+0.315%-strained GaAs with Ge impurities at a density of 1.3×10¹⁴ cm⁻³; VASP (PBEsol); dopant ionisation energy 24.3 meV; RMS radius 4.06 nm; freezeout temperature 42.7 K
Ga-doped Si (1×10¹⁵ cm⁻³) at +0.32% strain; VASP (r2SCAN); dopant ionisation energy 43.2 meV; freezeout temperature 80.1 K
Si with 1×10¹⁷ cm⁻³ Al at +0.6% strain; VASP (PBEsol); dopant ionisation energy 37.5 meV; RMS radius 2.79 nm
+0.44% strained GaP with Mg doping of 1.2 × 10¹⁶ cm⁻³; effective-mass theory with HSE06 parameters and dopant level; dopant ionisation energy 45.2 meV; RMS radius 2.49 nm